{"formula": "OH-terminated α-cristobalite SiO2(101), 4.9 single SiOH/nm²", "case": "reaction Mg-O-H* + Hf(NMe2)4 → Mg-O-Hf(NMe2)3* + HNMe2 (next cycle's ligand exchange; following O-H* + MgCp2 → O-Mg(C5H5)* + CpH and then O-Mg(C5H5)* + H2O → O-Mg(OH)* + CpH; the grafted Mg is bonded to two O and one OH of the surface), 1.63 nm² cell", "xc": "rev-vdW-DF2//r²SCAN+rVV10", "remark": "not checked against measurements; the reference surface relaxed to a lower form", "reaction energy (from the separated reactants to the separated products) [eV]": -0.96, "reaction energy (from the separated reactants to the adsorbed products, before desorption) [eV]": -2.09, "desorption energy of the gaseous product [eV]": 1.13}
{"formula": "GaN(0001), with H on three in four of the top Ga atoms", "case": "surface N atom (bonded to 4 Ga; 0.8 Å below the surface's top heavy atom; N-Ga 1.88 to 1.99 Å; one of 9 alike)", "xc": "r²SCAN ΔSCF on r²SCAN+rVV10 geometries", "remark": "its lab check passed, but had no case like this; the slab has an unscreened polarization field; the slab's own field lowers the top's lines by roughly 0.2 eV against the substrate's", "core-level N 1s binding-energy shift (relative to the substrate's own line) [eV]": -0.03, "initial-state part of the N 1s shift (relative to the substrate's own line) [eV]": -0.07}
{"formula": "amorphous In-Ga-Zn oxide (In:Ga:Zn = 2:1:1)", "case": "O atom (bonded to 2 In and 1 Ga; 3.45 Å from the defect) at an O vacancy holding two H (charge +2; as one H on metal and a hydroxyl; the missing O was bonded to 3 In; nearest metals In at 1.9 Å, In at 2.1 Å, In at 2.3 Å, In at 3.1 Å and Ga at 3.3 Å)", "xc": "HSE06 on r²SCAN geometries", "remark": "such values missed their lab check; a learned potential made the glass", "quadrupole coupling C_Q of ¹⁷O [MHz]": 3.26}
{"formula": "gas-phase dissociation CF2=CFCH=CH2 → CH2CHCCF2 + F", "case": "parent molecule: 1,1,2-trifluoro-1,3-butadiene", "xc": "r²SCAN-D4//ωB97X-D3(BJ)", "remark": "not checked against measurements", "bond dissociation energy at 0 K [eV]": 4.66}
{"formula": "GeH3-SnH3 + CH3C(O)OOH reaction in water (Ge-Sn bond oxidation, cluster model of GeSn)", "case": "3 further explicit waters, etchant at 1 mol/L, one-step oxidation", "xc": "ωB97M-V/C-PCM//B3LYP-D4", "remark": "this method missed its lab check; the change with temperature is unreliable; B3LYP-D4 and ωB97M-V disagree, so the saddle may be misplaced; probably too high, as this functional overestimates saddles with a long O-O bond", "log10 of the Eyring rate per bond in s⁻¹ (80 °C, 1 mol/L of etchant)": -10.3}
{"formula": "wurtzite GaN with 16.7% Dy on the cation sublattice", "case": "stress-free, one quasi-random Ga40Dy8N48 cell, single domain", "xc": "HSE06", "remark": "not checked against measurements", "piezoelectric constant e33 [C/m²]": 1.24, "piezoelectric constant e31 [C/m²]": -0.53, "piezoelectric constant e15 [C/m²]": -0.31, "piezoelectric constant e31,f of a clamped film [C/m²]": -1.01}
{"formula": "F_O in amorphous In-Ga oxide (In:Ga = 2:1)", "case": "at an O site originally bonded to Ga at 1.90 Å, In at 2.03 Å, In at 2.18 Å, Fermi level at the conduction band minimum, against ½F2 and ½O2", "xc": "r²SCAN", "remark": "a learned potential made the glass; not checked against measurements; one site in one model", "formation energy (charge +1) [eV]": -1.56}
{"formula": "Mo/o-Hf0.5Zr0.5O2/Mo stack in short circuit ((001)-oriented Pca2_1 film, (110)-oriented metal)", "case": "8 cation planes thick, ordered alloy, bcc Mo strained to fit the film, abrupt single-domain model, polarization counted from cubic fluorite, polarized from bottom to top, with one O vacancy in the outermost layer at the bottom interface, one per 79 Å², neutral cell, planes counted from the interface that the polarization points away from", "xc": "r²SCAN+rVV10", "remark": "not checked against measurements", "density of states at the Fermi level in cation plane 1 [per eV per cation]": 0.11, "density of states at the Fermi level in cation plane 2 [per eV per cation]": 0.0069, "density of states at the Fermi level in cation plane 3 [per eV per cation]": 0.00039, "density of states at the Fermi level in cation plane 4 [per eV per cation]": 3.3e-05, "density of states at the Fermi level in cation plane 5 [per eV per cation]": 5.2e-05, "density of states at the Fermi level in cation plane 6 [per eV per cation]": 0.00067}
{"formula": "TiN(111), with a full layer of NH in the places of the next N", "xc": "RPBE", "remark": "an idealized termination", "work function [eV]": 2.53}
{"formula": "gas-phase dissociative electron attachment e⁻ + SnH3Et → SnH3⁻ + C2H5", "xc": "ωB97M-V//ωB97X-D3(BJ)", "remark": "not checked against measurements", "thermochemical threshold energy at 0 K [eV]": 0.86}
{"formula": "amorphous InGaZnO4 (cooled at 3 K/ps)", "case": "O atom (bonded to 1 In, 1 Ga and 1 Zn; 3.08 Å from the defect) at an O vacancy holding one H (charge -1; as H on metal; the missing O was bonded to 1 In, 1 Ga and 2 Zn; nearest metals Ga at 1.2 Å, Ga at 1.7 Å, Ga at 2.8 Å, Zn at 3.0 Å and In at 3.3 Å)", "xc": "r²SCAN", "remark": "such values missed their lab check; a learned potential made the glass; it may ionize in a larger cell; metals trap two of the electrons, and in HSE06 such forms are almost never as stable as charge +1", "quadrupole coupling C_Q of ¹⁷O [MHz]": 5.29, "field-gradient asymmetry η": 0.47}
{"formula": "elemental silicon", "case": "Mn interstitial defect, charge +2, spin 5/2, about Td symmetry, nucleus: Si with 4 Si at 2.35 to 2.43 Å and 1 Mn at 2.48 Å, 2.48 Å from the atom with the most spin, mean of 4 alike", "xc": "PBEsol on HSE06 geometries", "remark": "the isotropic part lacks core polarization", "isotropic ²⁹Si hyperfine coupling a [MHz]": 2.99, "axial ²⁹Si hyperfine coupling b (A∥ = a + 2b) [MHz]": 1.20}
{"formula": "indium mononitride", "case": "In-site Sb", "xc": "DD-RSH-CAM", "remark": "a further charge may be stable; this method missed its lab check", "highest stable charge [e]": 2, "lowest stable charge [e]": 0.00}
{"formula": "clean (110) facet of W", "case": "(cyclopentadienyl)trimethoxohafnium adsorbed on a full inhibitor layer of acetic acid (bound by AcOH → C2H3O2* + ½ H2; 7.4 per nm²), 1.48 nm² cell, gas at 10 Pa", "xc": "transition-state theory on optB88-vdW//r²SCAN+rVV10", "remark": "not checked against measurements; with estimated vibrations", "log10 of the equilibrium fractional coverage by the intact molecule, ignoring reactions (250 °C)": -8.5}
{"formula": "the gas-phase reaction SnMe3(NH2) → SnMe3 + NH2", "xc": "a collision-limit estimate on ωB97M(2)//PBE0-D3(BJ)", "remark": "not checked against measurements", "log10 of an upper bound on the high-pressure rate constant in s⁻¹ (200 °C)": -18.7, "log10 of an upper bound on the high-pressure rate constant in s⁻¹ (300 °C)": -12.4, "log10 of an upper bound on the high-pressure rate constant in s⁻¹ (400 °C)": -7.9}
{"formula": "the reaction IrF6(g) + B2H6(g) → Ir(s) + 2 BF3(g) + 3 H2(g)", "xc": "r²SCAN+rVV10//rev-vdW-DF2", "remark": "this method missed its lab check, putting depositions too far uphill", "electronic reaction energy [eV]": -12.34, "reaction free energy with each gas at 1 bar (200 °C) [eV]": -14.41, "reaction free energy with each gas at 1 bar (300 °C) [eV]": -14.78, "reaction free energy with each gas at 1 bar (400 °C) [eV]": -15.15}
{"formula": "amorphous In-Ga-Zn-O (In:Ga:Zn = 4:2:3)", "case": "In atom (bonded to 6 O; 3.04 Å from the defect) at interstitial H (charge +1; as a hydroxyl; nearest metals Zn at 2.3 Å, In at 2.4 Å, Ga at 2.5 Å, Zn at 2.7 Å and In at 3.0 Å)", "xc": "HSE06 on r²SCAN geometries", "remark": "such values missed their lab check, which had only other elements; a learned potential made the glass; includes a lasting rearrangement of the glass", "quadrupole coupling C_Q of ¹¹⁵In [MHz]": -222}
{"formula": "vacant O site in amorphous In–Ga oxide (In:Ga = 3:1)", "case": "180-atom sample no. 2, Fermi level at the conduction band minimum, against ½O2", "xc": "HSE06", "remark": "a learned potential made the glass; not checked against measurements", "formation energy at the most stable site (charge +2) [eV]": 1.25, "formation energy at the most stable site (charge 0) [eV]": 2.46}
{"formula": "nickel disilicide", "sg": "Fm-3m, #225", "case": "freestanding 0.72 nm thick membrane with (100) surface orientation, made, 5 atomic layers, both faces Si-terminated", "xc": "RPBE on rescaled r²SCAN geometries", "remark": "this method missed its lab check on elements' work functions", "work function [eV]": 4.84}
{"formula": "clean Mo(110) single-crystal surface", "case": "ordered monolayer of the amine C6H7N (R-NH2 → RNH2*, R = phenyl), 4.77 molecules per nm², 2 per cell", "xc": "rev-vdW-DF2", "mean number of bonds to the surface [per molecule]": 1, "mean bond length from the molecule's N to the surface's Mo [Å]": 2.39}
{"formula": "an isolated pair of neutral Cd and Ba atoms", "case": "lowest electronic state found, classical scattering by the repulsive part of the potential, by centre-of-mass energy", "xc": "scalar-relativistic MP2", "remark": "not checked against measurements; less sure, as one determinant describes the pair poorly", "momentum-transfer cross section (at 100 eV) [Å²]": 5.69, "momentum-transfer cross section (at 300 eV) [Å²]": 3.64, "momentum-transfer cross section (at 1000 eV) [Å²]": 2.09, "momentum-transfer cross section (at 3000 eV) [Å²]": 1.12}
{"formula": "Ta migration along the hcp Ru (10-11)[1-210] symmetric tilt GB", "xc": "r²SCAN", "remark": "this method missed its lab check", "segregation energy from its most stable site in bulk Ru (negative if bound) [eV]": -0.37}
{"formula": "F_O defect in a-In-Ga-Zn-O with a cation ratio of In:Ga:Zn = 2:3:1", "case": "at an O site originally bonded to Ga at 1.95 Å, Ga at 2.12 Å, In at 2.13 Å, In at 2.30 Å", "xc": "HISS", "remark": "a learned potential made the glass; not checked against measurements; one site in one model", "reaction energy of filling the O vacancy (negative if favourable) (from ½F2, charge 0 when empty and +1 when filled, Fermi level at the conduction band minimum) [eV]": -4.66, "reaction energy of filling the O vacancy (negative if favourable) (from ½F2, charge +2 when empty and +1 when filled, Fermi level at the conduction band minimum) [eV]": -5.90}
{"formula": "the Ru vacancy on Ru/Si-terminated CsCl-type RuSi(211)", "case": "ideal cut", "xc": "r²SCAN", "remark": "not checked against measurements; a lower path may exist; may include the magnetism of the slab's underside; uses lower magnetic states in which it wasn't relaxed; this ideal face wouldn't be stable in equilibrium; an unusually large prefactor, for which the harmonic approximation is untested", "Vineyard attempt frequency (across [01-1]) [THz]": 2700}